{"compound": "Li and Ta co-doped wurtzite AlN (12.5% and 12.5% of cation sites, respectively)", "system": "fully relaxed, one Al36Li6Ta6N48 SQS, uniform switching through the layered hexagonal (P6_3/mmc) structure", "method": "HSE06 on r²SCAN+rVV10 geometries", "remark": "not checked against measurements", "energy barrier to polarisation reversal, ΔEb [meV per formula unit]": 74.0}
{"compound": "Y,P-codoped polar orthorhombic HfO2 (Pca2₁) with 6.25% Y and 6.25% P on the cation sites", "system": "cell relaxed to zero stress, single Hf28Y2P2O64 SQS, lowest-energy polarization inversion path found with no imposed uniformity, 32 f.u.", "method": "GGA-PBEsol", "remark": "not checked against measurements; the path passes a structure below both polar states", "energy barrier to polarisation reversal, ΔEb [meV per formula unit]": 13.3}
{"compound": "polar orthorhombic (Pca21) Hf0.5Zr0.5O2 with Sn on 6.25% of the cation sites", "system": "(111) layer, +2% biaxial strain, one quasi-random Hf15Zr15Sn2O64 structure, lowest polarization-inversion path found with no constraint on the path, 32 formula units", "method": "r²SCAN+rVV10", "remark": "not checked against measurements", "energy barrier to polarisation reversal, ΔEb [meV per formula unit]": 39.8}
{"compound": "Hf0.75Zr0.25O2:Al (Pca2₁, 6.25% cation-site substitution, 1.56% of O sites vacant for charge balance)", "system": "stress-free cell, one SQS of composition Hf23Zr7Al2O63, uniform +P to -P reversal, polar ↔ spacer layers", "method": "LDA", "remark": "not checked against measurements", "energy barrier to polarisation reversal, ΔEb [meV per formula unit]": 44.4, "reaction energy of polarization switching, E_final − E_initial, without dopant rearrangement [meV per formula unit]": 26.1, "Ps along c (ΔP/2) [μC/cm²]": 46.2}
{"compound": "polar orthorhombic (Pca21) HfO2 with Gd on 6.25% of the cation sites and compensating vacancies on 1.56% of the O sites", "system": "(111) film at 0% biaxial strain, one quasi-random Hf30Gd2O63 cell, lowest unconstrained path found for polarization reversal in 32 formula units", "method": "GGA-PBEsol", "remark": "not checked against measurements", "energy barrier to polarisation reversal, ΔEb [meV per formula unit]": 44.4}
{"compound": "Mg and W co-doped wurtzite GaN (6.25% and 2.08% of cation sites, respectively)", "system": "fully relaxed, one Ga44Mg3WN48 SQS, uniform switching through the layered hexagonal (P6_3/mmc) structure", "method": "LDA", "remark": "not checked against measurements", "energy barrier to polarisation reversal, ΔEb [meV per formula unit]": 406.0, "reaction energy of polarization switching, E_final − E_initial, without dopant rearrangement [meV per formula unit]": -3.1, "Ps along c (ΔP/2) [μC/cm²]": 134.7}
{"compound": "Mg and Hf co-doped wurtzite AlN (16.7% and 16.7% of cation sites, respectively)", "system": "(0001) layer, +1% biaxial strain, one quasi-random Al32Mg8Hf8N48 structure, lowest polarization-inversion path found with no constraint on the path, 48 formula units", "method": "r²SCAN", "remark": "not checked against measurements", "energy barrier to polarisation reversal, ΔEb [meV per formula unit]": 57.0}
{"compound": "polar orthorhombic (Pca21) Hf0.5Zr0.5O2 with Er on 6.25% of the cation sites and compensating vacancies on 1.56% of the O sites", "system": "(001) film at -2% biaxial strain, one quasi-random Hf15Zr15Er2O63 cell, uniform polarization reversal with the polar and spacer layers swapping roles", "method": "r²SCAN", "remark": "not checked against measurements", "energy barrier to polarisation reversal, ΔEb [meV per formula unit]": 53.0, "reaction energy of polarization switching, E_final − E_initial, without dopant rearrangement [meV per formula unit]": 21.6, "Ps along c (ΔP/2) [μC/cm²]": 53.2}
{"compound": "polar orthorhombic (Pca21) ZrO2 with Sn on 6.25% of the cation sites", "system": "film orientation (001), biaxial strain -2%, one Zr30Sn2O64 SQS, switching path: uniform, via Pbcm, oxygen through the cation planes", "method": "r²SCAN+rVV10", "remark": "not checked against measurements", "energy barrier to polarisation reversal, ΔEb [meV per formula unit]": 121.0, "reaction energy of polarization switching, E_final − E_initial, without dopant rearrangement [meV per formula unit]": 0.2, "Ps along c (ΔP/2) [μC/cm²]": 65.7}
{"compound": "Zn and Si co-doped wurtzite Al0.67Sc0.33N (8.33% and 8.33% of cation sites, respectively)", "system": "cell relaxed to zero stress, single Al24Sc16Si4Zn4N48 SQS, lowest-energy polarization inversion path found with no imposed uniformity, 48 f.u.", "method": "r²SCAN", "remark": "not checked against measurements", "energy barrier to polarisation reversal, ΔEb [meV per formula unit]": 60.5}
{"compound": "polar orthorhombic (Pca21) Hf0.5Zr0.5O2 with N on 3.12% of the anion sites and compensating vacancies on 1.56% of the O sites", "system": "(001) layer, -2% biaxial strain, one quasi-random Hf16Zr16O61N2 structure, lowest polarization-inversion path found with no constraint on the path, 32 formula units", "method": "LDA", "remark": "not checked against measurements; the path passes a structure below both polar states", "energy barrier to polarisation reversal, ΔEb [meV per formula unit]": 39.9}
{"compound": "polar orthorhombic (Pca21) ZrO2", "system": "film orientation (011), biaxial strain 0%, switching mode uniform, path via Pbcm with O through the cation planes", "method": "HSE06 on r²SCAN+rVV10 geometries", "remark": "not checked against measurements", "energy barrier to polarisation reversal, ΔEb [meV per formula unit]": 165.3}